Calculated properties

Compound & Symmetry & Functional & Theoretical density [g/cc] & Decomposition energy (negative if stable) [meV per atom] & Cohesive energy (E_coh) [eV/atom] & Density of states at the Fermi level [per eV per atom] \\
\hline
Au2 Sb1 Se3 & #2 & r2SCAN+rVV10 & 8.36 & 66 & 3.19 & 0.09 \\